Relaxed structures from a DFT study of these cases:
- an O vacancy with added 2 F near the interface of HfO2 on Ge(001)
- an O vacancy near the interface of HfO2 on Ge(001)

They can include metastable forms and reference structures, such as a clean host or a free molecule. Learned potentials proposed many of the starting structures, and made any amorphous part.

A periodic cell (F2Ge88H4Hf37O85, charge -2), relaxed in r2SCAN:
216
Lattice="11.3521 0 0 0 11.3521 0 -0.0988 -0.4446 27.7928" pbc="T T T"
Ge 11.066 8.796 0.407
Ge 0.352 2.461 0.474
Ge 8.168 5.519 0.513
Ge 5.866 7.951 0.496
Ge 2.677 0.055 0.588
Ge 5.104 3.232 0.63
Ge 8.744 11.335 0.648
Ge 3.3 5.011 0.671
Ge 9.819 7.03 1.65
Ge 7.066 9.8 1.696
Ge 4.201 1.382 1.927
Ge 1.452 4.091 1.946
Ge 4.207 6.894 1.947
Ge 1.29 9.898 1.931
Ge 10.071 1.399 2.048
Ge 6.923 4.093 2.015
Ge 11.267 5.604 3.142
Ge 2.749 8.405 3.245
Ge 8.465 8.411 3.216
Ge 5.645 11.216 3.189
Ge 8.47 2.74 3.338
Ge 2.763 2.667 3.437
Ge 5.622 5.577 3.458
Ge 11.334 11.243 3.481
Ge 7.047 1.252 4.682
Ge 9.88 4.223 4.691
Ge 1.325 6.967 4.65
Ge 7.066 7.043 4.739
Ge 4.203 9.834 4.661
Ge 9.836 9.787 4.742
Ge 4.176 4.125 4.805
Ge 1.386 1.303 4.871
Ge 5.633 2.679 6.134
Ge 11.273 2.771 6.149
Ge 2.719 5.568 6.132
Ge 8.467 5.617 6.146
Ge 5.603 8.426 6.122
Ge 11.276 8.362 6.116
Ge 8.427 11.222 6.14
Ge 2.82 11.214 6.186
Ge 9.852 1.315 7.532
Ge 7.032 4.153 7.519
Ge 4.147 7 7.52
Ge 1.34 9.789 7.529
Ge 4.225 1.294 7.603
Ge 1.322 4.173 7.594
Ge 9.879 6.989 7.604
Ge 7.016 9.823 7.564
Ge 11.264 -0.141 8.934
Ge 8.469 2.762 8.935
Ge 5.558 5.556 8.915
Ge 2.776 2.749 8.974
Ge 11.25 5.554 9.042
Ge 2.716 8.383 8.964
Ge 8.465 8.448 8.988
Ge 5.608 11.193 9.008
Ge 1.323 1.292 10.317
Ge 7.082 1.303 10.296
Ge 6.984 7.002 10.283
Ge 4.153 4.192 10.422
Ge 1.302 7.004 10.43
Ge 4.128 9.774 10.393
Ge 9.828 4.133 10.469
Ge 9.898 9.835 10.475
Ge 5.668 2.696 11.662
Ge 2.72 -0.096 11.754
Ge 8.506 0.008 11.812
Ge -0.025 2.668 11.815
Ge 8.335 5.637 11.76
Ge 5.553 8.323 11.757
Ge 2.708 5.645 11.873
Ge 11.272 8.372 11.956
Ge 6.96 9.902 12.983
Ge 4.142 1.399 13.056
Ge 6.975 4.128 13.129
Ge 1.277 4.166 13.258
Ge 9.727 6.947 13.326
Ge 1.441 9.846 13.31
Ge 9.909 1.369 13.37
Ge 4.29 6.884 13.363
F 9.832 9.793 14.206
Ge 5.447 -0.161 14.357
Ge 3.069 3.028 14.529
Ge 8.862 3.295 14.456
Ge 5.043 4.831 14.525
Ge 10.674 5.022 14.496
Ge 8.031 8.357 14.458
Ge 3.192 8.698 14.623
O 6.595 7.294 14.675
Ge 11.096 10.996 14.729
O 4.36 10.008 15.216
H 6.279 0.502 15.471
O 2.494 1.993 15.818
H 11.119 5.285 15.924
O 8.07 3.044 15.996
O 5.722 5.168 16.154
O 2.62 8.405 16.239
O 8.003 8.814 16.206
O 10.966 10.753 16.424
F 10.543 2.148 16.529
O 3.017 5.526 16.461
O 8.405 5.901 16.645
Hf 6.604 7.12 16.704
O 0.043 7.869 17.033
O 4.991 8.035 17.267
O 4.408 0.543 17.362
O 8.128 0.452 17.394
Hf 7.391 4.195 17.446
Hf 1.851 6.887 17.459
Hf 4.092 9.803 17.538
O 5.605 3.013 17.574
O 2.148 10.622 17.551
Hf 2.49 1.274 17.749
Hf 4.123 4.551 17.811
Hf 6.294 1.116 17.959
O 0.311 5.608 17.971
O 2.448 3.329 18.132
Hf 0.3 9.685 18.075
Hf 8.231 9.82 18.103
Hf 9.844 6.723 18.173
O 6.159 10.294 18.222
Hf 9.871 1.562 18.276
O 5.871 5.612 18.469
O 7.675 7.701 18.46
O 0.63 1.23 18.687
O 8.081 2.669 18.808
O 9.902 8.639 18.826
O 9.917 10.938 18.827
O 8.375 5.219 18.93
O 1.855 8.313 18.935
O 10.537 3.449 19.031
O 2.876 5.758 18.993
Hf 1.014 4.193 19.262
O 3.993 9.869 19.56
O 5.845 1.004 19.869
O 2.99 1.131 19.852
Hf 6.886 6.5 19.915
O 4.305 3.825 20.003
O 0.62 10.233 20.096
O 7.812 10.191 20.108
O 10.222 6.229 20.151
Hf 9.091 3.979 20.41
O 6.017 8.194 20.503
Hf 5.8 10.271 20.535
Hf 1.04 0.887 20.727
O 10.194 1.354 20.691
Hf 2.459 9.131 20.756
Hf 4.493 2.082 20.941
O 1.348 2.906 20.866
Hf 9.642 10.444 20.925
O 1.246 5.433 20.996
Hf 3.425 5.472 20.96
O 7.916 5.444 21.301
O 3.38 7.401 21.387
O 5.42 5.826 21.502
O 10.454 3.944 21.907
Hf 10.976 6.771 21.906
O 9.573 8.593 21.906
O 8.06 3.001 21.98
O 4.236 9.603 22.024
O 2.053 10.846 22.024
O 0.935 8.311 22.123
O 5.471 0.374 22.224
O 10.917 -0.206 22.436
O 8.389 0.174 22.355
Hf 5.224 7.808 22.395
O 3.269 1.782 22.529
O 5.355 3.205 22.601
Hf 1.001 3.919 22.631
Hf 9.684 1.83 22.708
O 3.037 4.476 22.653
Hf 6.833 4.524 22.722
O 6.798 9.256 22.716
Hf 3.689 -0.101 23.303
O 0.386 2.031 23.346
O 9.542 6.444 23.345
O 6.809 6.744 23.372
O 0.643 5.757 23.518
Hf 0.641 9.831 23.464
Hf 8.421 8.22 23.632
Hf 6.847 -0.173 23.723
Hf 3.854 3.253 24.046
O 4.628 7.505 24.316
O 2.494 9.871 24.297
O 9.548 3.417 24.407
O 10.379 9.011 24.471
O 9.415 0.963 24.624
O 5.046 10.455 24.628
O 1.813 3.697 24.7
O 7.366 4.607 24.681
O 6.835 1.612 24.775
O 8.026 9.903 24.877
O 3.094 1.424 24.963
O 4.823 4.746 24.975
Hf 9.358 5.402 25.051
O 0.36 -0.188 25.161
Hf 1.113 1.713 25.218
Hf 6.09 6.313 25.284
Hf 1.434 5.745 25.431
O 8.149 7.021 25.486
Hf 3.7 8.874 25.554
Hf 9.777 10.6 25.589
Hf 8.382 2.382 25.669
O 2.199 7.537 25.68
O 10.987 5.747 26.157
O 11.089 2.4 26.636
O 5.247 7.825 26.652
O 8.618 4.112 26.938
H 0.293 8.014 26.883
O 8.543 0.558 26.985
H 5.473 2.384 27.014
O 2.506 4.967 26.951
O 3.377 9.954 27.233
O 1.538 0.889 27.59
O 6.689 6.052 27.607
O 9.859 9.74 27.588

A periodic cell (F2Ge88H4Hf37O85), relaxed in r2SCAN:
216
Lattice="11.3521 0 0 0 11.3521 0 -0.0988 -0.4446 27.7928" pbc="T T T"
Ge 11.043 8.823 0.395
Ge 0.388 2.445 0.487
Ge 8.178 5.509 0.5
Ge 5.869 7.936 0.512
Ge 2.675 0.03 0.599
Ge 5.124 3.217 0.65
Ge 8.709 0.014 0.657
Ge 3.309 4.983 0.69
Ge 9.839 7.021 1.64
Ge 7.077 9.789 1.714
Ge 4.214 1.361 1.933
Ge 1.283 9.892 1.939
Ge 10.087 1.398 2.044
Ge 1.485 4.061 1.983
Ge 6.951 4.084 2.02
Ge 4.215 6.876 1.957
Ge 11.298 5.596 3.146
Ge 2.762 8.401 3.244
Ge 8.495 8.4 3.225
Ge 5.662 11.202 3.204
Ge 8.504 2.74 3.346
Ge 2.804 2.647 3.468
Ge 5.654 5.569 3.46
Ge -0.004 11.245 3.49
Ge 7.086 1.24 4.682
Ge 9.921 4.216 4.701
Ge 1.365 6.957 4.657
Ge 7.096 7.031 4.748
Ge 4.222 9.818 4.673
Ge 4.231 4.113 4.82
Ge 9.877 9.773 4.758
Ge 1.414 1.289 4.89
Ge 5.696 2.671 6.146
Ge 2.78 5.571 6.136
Ge -0.015 8.356 6.133
Ge 5.632 8.412 6.132
Ge 8.47 11.214 6.144
Ge 11.322 2.774 6.169
Ge 8.518 5.617 6.152
Ge 2.854 11.203 6.205
Ge 9.905 1.3 7.538
Ge 7.106 4.143 7.529
Ge 4.281 1.285 7.601
Ge 1.397 4.182 7.595
Ge 4.197 6.991 7.562
Ge 9.939 6.982 7.612
Ge 1.406 9.769 7.571
Ge 7.06 9.806 7.558
Ge 8.556 2.766 8.95
Ge 5.635 5.537 8.929
Ge 11.311 11.194 8.949
Ge 2.85 2.753 8.966
Ge -0.005 5.574 9.047
Ge 2.801 8.394 9.042
Ge 8.514 8.44 8.982
Ge 5.667 11.178 9.002
Ge 1.405 1.281 10.283
Ge 7.138 1.295 10.269
Ge 7.075 6.975 10.294
Ge 4.241 4.173 10.434
Ge 9.976 4.117 10.459
Ge 1.348 7.034 10.499
Ge 4.25 9.79 10.474
Ge 9.911 9.83 10.488
Ge 5.724 2.624 11.678
Ge 8.486 5.614 11.72
Ge 2.775 -0.063 11.767
Ge 8.53 0.02 11.82
Ge 0.1 2.626 11.819
Ge 5.699 8.288 11.83
Ge 2.798 5.632 11.867
Ge 11.272 8.425 12.021
Ge 7.18 4.043 13.018
Ge 6.98 9.961 13.09
Ge 4.208 1.35 13.151
Ge 1.465 4.098 13.251
Ge 4.321 6.93 13.349
Ge 1.443 9.93 13.314
Ge 10.003 1.32 13.361
Ge 9.822 6.877 13.363
F 8.363 9.45 14.147
Ge 5.302 4.856 14.285
Ge 10.896 4.977 14.43
Ge 3.411 3.22 14.529
Ge 9.058 3.285 14.452
Ge 5.367 11.081 14.523
Ge 3.036 8.654 14.624
Ge 0.12 0.008 14.906
O 6.652 7.607 15.172
Ge 8.403 7.44 15.333
O 4.182 9.975 15.354
H 6.159 0.455 15.616
F 1.299 1.321 15.6
O 1.87 7.935 15.707
O 6.108 5.02 15.883
H -0.042 5.212 15.872
O 8.546 3.014 16.132
O 3.372 2.871 16.261
O 8.74 5.967 16.371
O 10.874 10.875 16.439
O 3.599 5.744 16.616
O 9.024 8.507 16.612
Hf 5.488 6.905 16.721
O 4.021 8.143 17.181
Hf 7.45 4.199 17.295
O 2.212 10.73 17.344
Hf 2.058 7.081 17.546
O 8.214 0.422 17.613
O 4.331 0.795 17.601
O 5.777 3.04 17.589
Hf 2.409 1.429 17.669
O 0.441 5.703 17.749
O 6.119 10.43 17.721
O 0.036 8.126 17.758
Hf 4.094 10.04 17.811
Hf 3.995 4.233 17.866
O 6.685 7.952 17.904
Hf 9.929 6.752 18.005
Hf 8.025 9.636 18.04
Hf 6.356 1.163 18.126
Hf 0.473 10.017 18.156
O 2.118 3.347 18.267
O 5.767 5.609 18.37
O 0.497 1.007 18.583
Hf 9.783 1.382 18.591
O 8.407 5.291 18.678
O 8.026 2.673 18.889
O 10.48 3.356 18.908
O 2.201 8.567 18.921
O 2.784 5.675 19.027
O 9.884 10.469 18.951
O 8.766 7.901 19.215
Hf 0.773 4.451 19.345
Hf 7.049 6.796 19.584
O 2.862 1.14 19.82
O 4.176 10.031 19.806
O 5.827 0.922 20.011
O 4.258 3.716 19.98
O 7.617 10.196 20.013
O 10.411 5.908 20.051
O 0.82 10.295 20.13
Hf 9.016 4.058 20.311
O 10.019 1.237 20.609
O 6.016 8.142 20.602
Hf 1.097 0.902 20.808
O 1.222 2.938 20.815
Hf 2.516 9.153 20.869
Hf 4.435 2.023 21.008
Hf 3.391 5.402 20.975
Hf 5.859 10.284 20.964
Hf 9.389 10.38 21.033
O 1.237 5.477 21.144
O 7.742 5.481 21.066
O 3.342 7.352 21.356
O 5.245 5.711 21.706
O 10.376 3.856 21.844
O 8.007 3.04 21.908
Hf 10.961 6.697 21.911
O 9.481 8.554 21.92
O 0.865 8.293 22.129
O 4.143 9.513 22.235
O 1.979 10.854 22.163
O 8.156 0.158 22.285
O 10.755 -0.248 22.43
O 5.364 0.376 22.429
Hf 5.155 7.681 22.428
O 3.136 1.737 22.515
O 5.312 3.158 22.599
Hf 0.944 3.856 22.644
Hf 6.768 4.559 22.615
Hf 9.562 1.847 22.692
O 2.972 4.394 22.671
O 6.721 9.28 22.75
O 0.287 1.982 23.325
O 9.45 6.381 23.267
O 6.784 6.703 23.383
Hf 3.592 -0.115 23.477
Hf 0.535 9.825 23.488
O 0.479 5.661 23.57
Hf 8.352 8.159 23.665
Hf 6.787 -0.155 23.931
Hf 3.845 3.221 24.067
O 9.485 3.308 24.38
O 4.607 7.436 24.363
O 2.361 9.857 24.432
O 8.994 0.885 24.528
O 10.275 9.001 24.485
O 7.329 4.507 24.62
O 1.763 3.64 24.699
O 4.988 10.409 24.746
O 6.514 1.66 24.867
O 3.06 1.387 24.983
O 4.774 4.693 25.035
Hf 9.356 5.336 25
O 7.903 9.799 24.959
O 0.166 -0.126 25.12
Hf 1.065 1.707 25.24
Hf 6.056 6.245 25.318
Hf 1.376 5.665 25.482
O 8.142 6.926 25.464
Hf 8.134 2.453 25.614
Hf 3.646 8.799 25.6
Hf 9.639 10.613 25.597
O 2.16 7.442 25.685
O 10.917 5.698 26.181
O 11.136 2.436 26.654
O 5.222 7.772 26.668
O 8.556 4.098 26.889
H 0.252 8.044 26.861
O 8.46 0.581 26.975
H 5.489 2.369 27.032
O 2.442 4.885 26.982
O 3.357 9.865 27.284
O 1.532 0.841 27.556
O 6.69 6.036 27.604
O 9.816 9.765 27.573

A periodic cell (F2Ge88H4Hf37O85), relaxed in r2SCAN:
216
Lattice="11.3521 0 0 0 11.3521 0 -0.0988 -0.4446 27.7928" pbc="T T T"
Ge 0.301 2.431 0.477
Ge 8.114 5.506 0.545
Ge 5.827 7.937 0.522
Ge 11.068 8.746 0.451
Ge 2.623 0.057 0.609
Ge 5.082 3.208 0.64
Ge 3.267 4.973 0.641
Ge 8.761 11.268 0.694
Ge 9.792 7 1.679
Ge 7.052 9.765 1.718
Ge 4.176 1.361 1.934
Ge 1.425 4.067 1.935
Ge 4.164 6.86 1.943
Ge 6.894 4.059 2.039
Ge 1.28 9.874 1.963
Ge 10.058 1.37 2.081
Ge 11.255 5.575 3.153
Ge 8.451 8.385 3.242
Ge 5.631 11.197 3.193
Ge 2.742 8.381 3.264
Ge 2.743 2.65 3.438
Ge 8.458 2.716 3.36
Ge 5.596 5.559 3.463
Ge 11.331 11.221 3.512
Ge 7.037 1.221 4.694
Ge 9.883 4.196 4.707
Ge 1.32 6.939 4.66
Ge 4.209 9.807 4.673
Ge 4.165 4.097 4.806
Ge 7.055 7.013 4.754
Ge 9.831 9.761 4.76
Ge 1.389 1.282 4.891
Ge 5.634 2.659 6.136
Ge 2.725 5.542 6.135
Ge 11.281 8.338 6.124
Ge 5.612 8.409 6.141
Ge 11.282 2.751 6.17
Ge 8.474 5.596 6.156
Ge 2.834 11.194 6.196
Ge 8.425 11.195 6.154
Ge 9.854 1.29 7.536
Ge 7.045 4.125 7.519
Ge 4.162 6.966 7.52
Ge 1.356 9.761 7.529
Ge 4.247 1.27 7.612
Ge 1.348 4.151 7.608
Ge 9.893 6.968 7.616
Ge 7.033 9.795 7.594
Ge 8.477 2.739 8.941
Ge 5.592 5.54 8.915
Ge 11.28 11.19 8.921
Ge 2.814 2.731 8.985
Ge 11.282 5.538 9.045
Ge 2.738 8.347 8.954
Ge 8.491 8.42 9.018
Ge 5.633 11.182 9.029
Ge 1.35 1.266 10.295
Ge 7.105 1.293 10.332
Ge 7.023 6.954 10.313
Ge 9.863 4.106 10.449
Ge 4.212 4.173 10.431
Ge 1.334 6.988 10.44
Ge 4.161 9.723 10.373
Ge 9.936 9.827 10.48
Ge 2.72 -0.169 11.701
Ge 5.71 2.698 11.725
Ge 8.554 0.001 11.828
Ge 0 2.638 11.786
Ge 8.408 5.591 11.778
Ge 5.601 8.306 11.759
Ge 2.767 5.62 11.862
Ge -0.037 8.371 11.959
Ge 4.185 1.262 12.983
Ge 7.026 9.876 12.985
Ge 7.125 4.06 13.197
Ge 1.276 4.178 13.2
Ge 4.285 6.906 13.345
Ge 9.78 6.954 13.313
Ge 1.468 9.841 13.33
Ge 9.974 1.36 13.388
Ge 2.949 2.811 14.348
F 9.892 9.782 14.308
Ge 5.542 -0.169 14.354
Ge 5.366 5.053 14.53
Ge 10.765 5.08 14.5
Ge 8.098 8.347 14.469
Ge 9.048 3.297 14.57
Ge 3.24 8.731 14.62
O 6.667 7.284 14.714
Ge 11.146 11.001 14.78
O 4.313 3.63 15.133
O 4.436 10.026 15.214
H 6.312 0.598 15.441
F 2.192 1.772 15.659
H 11.26 5.312 15.917
O 5.97 5.249 16.186
O 2.701 8.465 16.241
O 8.071 8.842 16.204
O 8.695 3.054 16.289
O 3.216 5.674 16.334
O 10.999 10.891 16.507
O 8.547 5.976 16.679
Hf 6.701 7.191 16.772
O 0.204 7.842 16.94
O 5.038 8.029 17.319
O 4.426 0.723 17.396
Hf 2.007 6.855 17.409
O 2.252 10.685 17.415
O 8.288 0.558 17.527
O 5.847 3.05 17.494
Hf 7.588 4.249 17.498
Hf 4.227 9.837 17.483
Hf 4.263 4.522 17.591
O 6.229 10.398 17.786
O 2.549 3.288 17.855
O 0.426 5.615 17.932
Hf 2.557 1.232 17.983
Hf 6.348 1.159 18.021
Hf 0.529 9.626 17.956
Hf 9.972 6.812 18.102
Hf 8.292 9.901 18.073
O 5.952 5.613 18.494
O 7.741 7.78 18.512
O 9.996 8.836 18.508
Hf 9.792 1.601 18.622
O 0.561 1.397 18.66
O 3.004 5.655 18.848
O 10.53 3.586 18.93
O 2.017 8.296 18.861
O 8.058 2.732 18.987
O 8.478 5.291 18.99
Hf 1.099 4.109 19.122
O 9.833 -0.254 19.369
O 4.091 9.921 19.541
O 0.971 10.34 19.849
O 5.802 0.936 19.911
O 2.944 1.111 19.936
O 4.329 3.731 19.941
Hf 6.937 6.553 19.936
O 7.598 10.156 20.011
O 10.331 6.578 20.056
Hf 9.17 4.048 20.478
O 5.988 8.197 20.57
Hf 2.483 9.152 20.705
Hf 5.709 10.281 20.732
Hf 0.861 0.86 20.765
O 10.075 1.875 20.778
O 1.28 2.873 20.809
O 1.362 5.366 20.818
Hf 3.471 5.443 20.832
Hf 4.507 2.09 21.009
Hf 9.217 10.358 21.177
O 7.969 5.534 21.347
O 3.375 7.37 21.318
O 5.436 5.807 21.498
O 10.529 4.498 21.894
Hf 10.917 6.726 21.92
O 9.392 8.522 21.943
O 0.859 8.37 22.002
O 8.102 3.131 22.068
O 4.142 9.59 22.071
O 1.966 10.908 22.065
O 10.838 -0.181 22.186
O 5.388 0.375 22.342
O 8.229 0.254 22.422
Hf 5.14 7.767 22.406
O 3.229 1.807 22.549
Hf 1.047 3.989 22.525
O 5.379 3.188 22.637
O 3.084 4.454 22.559
Hf 6.803 4.598 22.729
O 6.736 9.316 22.747
Hf 9.55 1.873 22.799
O 0.27 2.109 23.252
Hf 3.577 -0.074 23.374
O 0.832 5.871 23.444
O 6.747 6.784 23.405
Hf 0.605 9.851 23.365
O 9.556 6.475 23.476
Hf 8.337 8.177 23.74
Hf 6.707 -0.201 23.915
Hf 3.812 3.27 24.033
O 4.559 7.51 24.337
O 2.418 9.779 24.269
O 9.467 3.381 24.44
O 10.341 9.048 24.403
O 9.407 0.91 24.649
O 1.769 3.699 24.6
O 7.283 4.671 24.683
O 4.951 10.481 24.709
O 6.846 1.585 24.923
O 7.99 9.894 24.95
O 0.334 -0.161 25.043
O 2.982 1.405 24.951
O 4.736 4.772 24.976
Hf 1.004 1.761 25.147
Hf 9.267 5.379 25.119
Hf 6.008 6.311 25.325
Hf 1.424 5.727 25.404
O 8.087 7.032 25.547
Hf 3.604 8.836 25.608
Hf 9.797 10.558 25.616
Hf 8.432 2.297 25.802
O 2.161 7.498 25.823
O 10.972 5.68 26.101
O 10.989 2.342 26.628
O 5.193 7.827 26.681
O 2.472 4.82 26.892
H 0.288 7.941 26.93
O 8.57 0.506 27.032
H 5.465 2.361 27.029
O 8.568 4.101 26.955
O 3.307 9.973 27.231
O 1.456 0.848 27.589
O 6.634 6.029 27.62
O 9.879 9.697 27.604

A periodic cell (F2Ge88H4Hf37O85), relaxed in r2SCAN:
216
Lattice="11.3521 0 0 0 11.3521 0 -0.0988 -0.4446 27.7928" pbc="T T T"
Ge 0.312 2.405 0.482
Ge 8.13 5.494 0.541
Ge 5.846 7.926 0.507
Ge 11.113 8.706 0.471
Ge 2.618 0.02 0.64
Ge 5.086 3.192 0.627
Ge 3.265 4.95 0.616
Ge 8.814 11.212 0.699
Ge 9.812 6.981 1.686
Ge 7.07 9.752 1.716
Ge 4.183 1.349 1.931
Ge 1.434 4.055 1.933
Ge 4.165 6.854 1.912
Ge 6.9 4.05 2.026
Ge 1.287 9.855 2.001
Ge 10.067 1.359 2.085
Ge 11.273 5.566 3.159
Ge 8.469 8.379 3.242
Ge 5.651 11.197 3.19
Ge 2.763 8.37 3.272
Ge 2.757 2.647 3.439
Ge 8.464 2.711 3.354
Ge 5.607 5.566 3.437
Ge -0.009 11.227 3.525
Ge 7.048 1.228 4.696
Ge 9.892 4.193 4.705
Ge 1.336 6.939 4.664
Ge 7.061 7.017 4.749
Ge 4.224 9.811 4.673
Ge 4.184 4.11 4.79
Ge 9.841 9.768 4.76
Ge 1.4 1.289 4.9
Ge 5.648 2.68 6.127
Ge 2.756 5.557 6.128
Ge 5.633 8.427 6.144
Ge 11.298 8.353 6.12
Ge 11.293 2.762 6.176
Ge 8.483 5.602 6.151
Ge 2.849 11.201 6.2
Ge 8.445 11.21 6.152
Ge 9.863 1.306 7.548
Ge 7.056 4.141 7.525
Ge 4.18 6.991 7.524
Ge 1.368 9.772 7.539
Ge 4.258 1.3 7.599
Ge 1.378 4.17 7.587
Ge 9.9 6.99 7.603
Ge 7.05 9.828 7.593
Ge 11.299 -0.138 8.931
Ge 5.609 5.567 8.92
Ge 5.657 -0.113 9.015
Ge 2.829 2.756 8.98
Ge 8.483 2.758 8.956
Ge -0.03 5.572 9.002
Ge 2.767 8.377 8.972
Ge 8.5 8.448 9.012
Ge 1.374 1.296 10.301
Ge 7.027 6.996 10.319
Ge 7.09 1.344 10.374
Ge 9.925 4.14 10.396
Ge 4.221 4.206 10.432
Ge 1.35 7.002 10.438
Ge 4.19 9.801 10.356
Ge 9.934 9.859 10.478
Ge 2.781 -0.09 11.717
Ge 8.494 5.636 11.707
Ge 8.528 0.013 11.84
Ge 0.016 2.674 11.773
Ge 5.684 2.758 11.78
Ge 5.58 8.365 11.75
Ge 2.733 5.586 11.872
Ge -0.006 8.413 11.932
Ge 7.008 9.889 13.031
Ge 4.177 1.349 13.094
Ge 7.234 4.11 13.125
Ge 9.971 1.395 13.344
Ge 1.297 4.139 13.256
Ge 4.161 6.999 13.282
Ge 9.844 6.975 13.288
Ge 1.501 9.882 13.279
Ge 5.889 5.684 14.323
F 9.894 9.818 14.293
Ge 5.53 -0.14 14.408
Ge 10.803 5.111 14.497
Ge 8.237 8.422 14.484
Ge 2.874 2.773 14.566
Ge 9.093 3.333 14.566
O 6.776 7.264 14.703
Ge 3.203 8.805 14.678
Ge 11.201 11.064 14.674
O 4.38 10.101 15.262
H 6.327 0.557 15.522
O 4.049 3.459 15.586
F 1.952 1.618 15.698
H 11.267 5.382 15.915
O 5.935 5.305 16.063
O 8.06 8.877 16.221
O 8.693 3.081 16.271
O 3.075 5.867 16.285
O 2.584 8.59 16.28
O 11.087 10.981 16.381
O 8.532 6.018 16.669
Hf 6.668 7.213 16.837
O 0.006 8.004 17.05
O 5.046 8.183 17.186
Hf 7.536 4.259 17.446
Hf 4.127 4.579 17.364
Hf 1.881 6.986 17.44
O 8.131 0.611 17.526
O 4.393 0.708 17.456
O 5.819 3.13 17.539
Hf 4.149 9.919 17.612
O 2.185 10.71 17.63
O 2.431 3.351 17.87
O 0.329 5.694 17.888
Hf 2.478 1.302 18.042
Hf 0.358 9.803 18.005
Hf 6.291 1.252 18.105
Hf 8.188 9.935 18.109
Hf 9.894 6.79 18.183
O 6.203 10.408 18.173
O 5.854 5.739 18.371
O 7.706 7.816 18.52
Hf 9.773 1.623 18.59
O 0.539 1.367 18.691
O 9.964 10.931 18.72
O 2.892 5.68 18.818
O 10.504 3.578 18.914
O 8.333 5.327 18.948
O 1.937 8.399 18.908
O 8.053 2.781 18.967
O 10.01 8.658 19.047
Hf 1.052 4.231 19.128
O 4.093 9.945 19.633
Hf 6.827 6.545 19.927
O 5.84 1 20.007
O 2.89 1.106 19.985
O 4.263 3.729 20.018
O 0.649 10.337 20.042
O 10.256 6.175 20.094
O 7.918 10.25 20.156
Hf 9.158 4.172 20.435
O 6.023 8.251 20.55
O 10.061 1.535 20.661
Hf 2.479 9.176 20.743
Hf 9.848 9.956 20.72
O 1.243 2.945 20.752
Hf 3.433 5.449 20.816
Hf 5.884 10.313 20.762
Hf 0.891 0.945 20.922
O 1.327 5.426 20.867
Hf 4.476 2.091 21.073
O 7.907 5.569 21.318
O 3.363 7.409 21.284
O 5.398 5.83 21.448
O 10.5 4.397 21.93
Hf 10.903 6.646 21.936
O 9.418 8.36 21.862
O 8.108 3.153 21.982
O 0.798 8.329 21.961
O 4.16 9.611 22.08
O 1.936 10.87 22.103
O 10.737 10.99 22.267
O 5.34 0.389 22.389
Hf 5.123 7.81 22.403
Hf 1.013 3.967 22.521
O 8.082 0.361 22.567
O 3.147 1.812 22.558
O 3.051 4.491 22.585
Hf 9.434 1.732 22.704
O 5.338 3.185 22.694
Hf 6.794 4.578 22.704
O 6.697 9.319 22.743
O 0.304 1.955 23.039
Hf 3.56 -0.1 23.407
O 6.725 6.78 23.36
Hf 0.592 9.753 23.409
O 0.784 5.854 23.46
O 9.522 6.418 23.451
Hf 8.337 8.173 23.67
Hf 6.707 -0.176 23.939
Hf 3.737 3.287 24.056
O 2.441 9.677 24.233
O 4.55 7.496 24.32
O 9.501 3.375 24.427
O 10.326 8.946 24.406
O 1.646 3.649 24.572
O 7.262 4.674 24.64
O 9.634 0.928 24.679
O 4.897 10.479 24.76
O 2.852 1.377 24.939
O 8.014 9.89 24.912
O 6.978 1.544 25.024
Hf 0.862 1.686 25.034
O 4.693 4.761 25.003
O 0.392 -0.302 25.089
Hf 9.242 5.362 25.106
Hf 6.003 6.306 25.287
Hf 1.384 5.7 25.417
O 8.057 7.037 25.497
Hf 3.609 8.817 25.62
Hf 9.808 10.494 25.608
Hf 8.591 2.26 25.839
O 2.166 7.447 25.836
O 10.936 5.692 26.115
O 10.973 2.3 26.636
O 5.213 7.812 26.666
O 8.576 4.095 26.944
O 2.437 4.734 26.868
O 8.651 0.429 27.029
H 5.471 2.338 27.021
H 0.39 7.904 26.979
O 3.279 9.922 27.259
O 1.425 0.782 27.642
O 6.662 6.025 27.618
O 9.911 9.627 27.606
